- C9H15F3O3 (P63): r2SCAN+rVV10 F 2p orbital occupancy per atom 5.4, normalized first moment of the occupied F 2p projected density of states about the VBM -4.66 eV
- Y2Pd3AuSi4 (P-4m2): r2SCAN Si 3p orbital occupancy per atom 3.0, band center ε_3p − EF of occupied Si states -3.76 eV
- Ti4GaP (P4/mcc): r2SCAN P 3p orbital occupancy per atom 3.7, band center ε_3p − EF of occupied P states -4.67 eV
- Li3DySb2 (P-3m1): r2SCAN Dy 5d orbital occupancy per atom 2.0, Sb 5s orbital occupancy per atom 1.6, band center ε_5s − EF of occupied Sb states -9.51 eV, Sb 5p orbital occupancy per atom 4.4, band center ε_5p − EF of occupied Sb states -2.64 eV
- Hf2Ni3AgAl2 (P3m1): r2SCAN Al 3p orbital occupancy per atom 2.6, band center ε_3p − EF of occupied Al states -3.13 eV
- La2PtCu4Ge3 (P-4m2): r2SCAN Cu 3d orbital occupancy per atom 9.7, band center ε_3d − EF of occupied Cu states -3.24 eV, Ge 4s orbital occupancy per atom 1.5, band center ε_4s − EF of occupied Ge states -8.72 eV, Ge 4p orbital occupancy per atom 3.2, band center ε_4p − EF of occupied Ge states -2.89 eV
- Ba3Te2Se (P-3m1): r2SCAN+rVV10 Se 4p orbital occupancy per atom 5.5, normalized first moment of the occupied Se 4p projected density of states about the VBM -1.28 eV
- BaYCo4O7 (Cc): r2SCAN+U Ba 5p orbital occupancy per atom 5.9, normalized first moment of the occupied Ba 5p projected density of states about the VBM -12.10 eV, Y 4d orbital occupancy per atom 1.2, normalized first moment of the occupied Y 4d projected density of states about the VBM -3.63 eV, Co 3d orbital occupancy per atom 7.1, normalized first moment of the occupied Co 3d projected density of states about the VBM -3.31 eV
- ReTcO6 (Fm-3m): r2SCAN Re 5d orbital occupancy per atom 4.0, band center ε_5d − EF of occupied Re states -6.04 eV, Tc 4d orbital occupancy per atom 4.5, band center ε_4d − EF of occupied Tc states -5.37 eV, O 2p orbital occupancy per atom 4.7, band center ε_2p − EF of occupied O states -4.41 eV
- WFe4Al (F-43m): r2SCAN W 5d orbital occupancy per atom 5.1, band center ε_5d − EF of occupied W states -2.94 eV, Fe 3d orbital occupancy per atom 6.8, band center ε_3d − EF of occupied Fe states -2.71 eV, Al 3p orbital occupancy per atom 2.7, band center ε_3p − EF of occupied Al states -3.92 eV
- Hf3Ti3Sn (P63/m): r2SCAN Hf 5d orbital occupancy per atom 3.1, band center ε_5d − EF of occupied Hf states -1.53 eV, Ti 3d orbital occupancy per atom 2.9, band center ε_3d − EF of occupied Ti states -1.11 eV, Sn 5s orbital occupancy per atom 1.3, band center ε_5s − EF of occupied Sn states -8.32 eV
- Tl2MgRh3F12 (R-3m): r2SCAN F 2p orbital occupancy per atom 5.6, band center ε_2p − EF of occupied F states -6.12 eV
- Ti3Rh4In (R-3m): r2SCAN In 5p orbital occupancy per atom 2.5, band center ε_5p − EF of occupied In states -3.28 eV
- Au3Zn2Al (Cmmm): r2SCAN Au 5d orbital occupancy per atom 9.7, band center ε_5d − EF of occupied Au states -5.58 eV, Zn 3d orbital occupancy per atom 10, band center ε_3d − EF of occupied Zn states -8.11 eV, Al 3p orbital occupancy per atom 2.7, band center ε_3p − EF of occupied Al states -4.86 eV
- CuZnSeS (R3m): r2SCAN Cu 3d orbital occupancy per atom 9.5, band center ε_3d − EF of occupied Cu states -2.24 eV, Zn 3d orbital occupancy per atom 10, band center ε_3d − EF of occupied Zn states -6.49 eV, Se 4p orbital occupancy per atom 5.1, band center ε_4p − EF of occupied Se states -2.52 eV
- Sc3Fe4P4 (Immm): r2SCAN Sc 3d orbital occupancy per atom 2.0, band center ε_3d − EF of occupied Sc states -2.92 eV, Fe 3d orbital occupancy per atom 6.8, band center ε_3d − EF of occupied Fe states -2.71 eV, P 3p orbital occupancy per atom 4.0, band center ε_3p − EF of occupied P states -4.61 eV
- Ta5Ni4As4 (I4/m): r2SCAN As 4p orbital occupancy per atom 3.7, band center ε_4p − EF of occupied As states -5.77 eV
- Sr2Ir4ZnSn3 (P-4m2): r2SCAN Ir 5d orbital occupancy per atom 8.4, band center ε_5d − EF of occupied Ir states -2.38 eV, Zn 3d orbital occupancy per atom 10, band center ε_3d − EF of occupied Zn states -7.07 eV, Sn 5s orbital occupancy per atom 1.5, band center ε_5s − EF of occupied Sn states -8.12 eV
- ZnSeO3 (P21/c): r2SCAN Zn 3d orbital occupancy per atom 9.9, normalized first moment of the occupied Zn 3d projected density of states about the VBM -4.26 eV, Se 4p orbital occupancy per atom 2.1, normalized first moment of the occupied Se 4p projected density of states about the VBM -4.87 eV, O 2p orbital occupancy per atom 5.0, normalized first moment of the occupied O 2p projected density of states about the VBM -2.91 eV
- maximum microcline (KAlSi3O8): r2SCAN O 2p orbital occupancy per atom 5.2, normalized first moment of the occupied O 2p projected density of states about the VBM -2.61 eV
- FeNi2RhN (P4/mmm): r2SCAN Fe 3d orbital occupancy per atom 6.4, band center ε_3d − EF of occupied Fe states -3.44 eV, Ni 3d orbital occupancy per atom 8.7, band center ε_3d − EF of occupied Ni states -2.06 eV, Rh 4d orbital occupancy per atom 8.4, band center ε_4d − EF of occupied Rh states -2.24 eV
- orthorhombic LaScO3: r2SCAN O 2p orbital occupancy per atom 4.9, normalized first moment of the occupied O 2p projected density of states about the VBM -1.51 eV
- RhGeRuO6 (P42nm): r2SCAN Rh 4d orbital occupancy per atom 7.0, band center ε_4d − EF of occupied Rh states -3.19 eV, Ge 4s orbital occupancy per atom 0.6, band center ε_4s − EF of occupied Ge states -8.84 eV, Ge 4p orbital occupancy per atom 0.9, band center ε_4p − EF of occupied Ge states -6.34 eV
- Ta3TeBr4Cl3 (P3m1): r2SCAN+rVV10 Br 4p orbital occupancy per atom 5.3, normalized first moment of the occupied Br 4p projected density of states about the VBM -3.71 eV, Cl 3p orbital occupancy per atom 5.2, normalized first moment of the occupied Cl 3p projected density of states about the VBM -5.19 eV